First-principles data

When the tetragonal Zn3Al (110) surface (space group P4/mmm, no. 123) (7.8 Å film) is calculated with DFT-LDA, the density of states within about 0.2 eV of the Fermi level is 0.400 states/eV per atom. When neutral interstitial tantalum (Ta_i) in trigonal Hf2Ta2SSe7 (space group P3m1, no. 156) (36-atom cell, from the pure elements) is calculated with optB86b-vdW (remark: doubtful: it includes the strain energy of another functional's geometry), the defect formation energy is 0.80 eV. We ran PET-OMat-S (machine-learned potential) on the neutral tungsten vacancy (VW) in tetragonal WPt6Zn (space group P4/mmm, no. 123) (32-atom cell, from the pure elements) and found that its defect formation energy is 1.11 eV. We ran PBE0 on a cadmium dopant on an aluminum site (CdAl) (site 2 of 4) in kyanite (Al2SiO5) (1 in 8) and found that its calculated widest gap near the Fermi level is 5.284 eV, its calculated gap between filled and empty levels is 1.803 eV, its net spin moment of the cell is 1 μB and its largest spin moment on one atom is 0.480 μB. In experiments on undoped Al2SiO5 (kyanite, P-1), the band gap is 9.4 eV (300 K, normal-incidence specular reflectance). We ran GGA-PBEsol on a film, in (001) orientation, of MgZr (about 10 Å thick ({100} on the underlying cubic axes), with Ag for the outermost Mg) (remark: doubtful) and found that its density of states within about 0.2 eV of the Fermi level is 0.443 states/eV per atom. We ran HSE on the (010) surface of PtNiCu2Al6 (space group Cm) (6.2 Å film) (remark: doubtful: it includes the strain energy of another functional's geometry) and found that its surface energy is 1.44 J/m2. When the neutral gold vacancy (VAu) (10-fold site) in monoclinic Au4In2Sb (space group P2_1/m, no. 11) (28-atom cell, from the pure elements) is calculated with r²SCAN, the defect formation energy is 0.51 eV. When the tetragonal AgCu2Al2 (100) surface (space group P4/mbm, no. 127) (10.7 Å film) is calculated with OFR2 (remark: doubtful: it includes the strain energy of another functional's geometry), the surface energy is 1.19 J/m2. We ran PBEsol+DMFT on an arsenic dopant on a bismuth site (AsBi) in tetragonal FeBi2O6 (space group P4_2/mnm, no. 136) (1 in 8) and found that its largest lasting moment of a d shell in the paramagnet is 4.627 μB and its largest instantaneous moment of a d shell is 4.668 μB. When the tetragonal SrCa2Zn3 (110) surface (space group P4/mmm, no. 123) (5.2 Å film) is calculated with HSE (remark: doubtful: it includes the strain energy of another functional's geometry), the surface energy is 0.59 J/m2. We ran r²SCAN on a neutral rhodium antisite on the arsenic site (RhAs) (5-fold site) in tetragonal Ca2TiRh4As3 (space group P-4m2, no. 115) (30-atom cell, from the pure elements) and found that its defect formation energy is 2.59 eV. We ran GGA-PBEsol on monoclinic TaNbCr3Co (space group P2/m, no. 10) and found that its volume is 13.1 Å³/atom.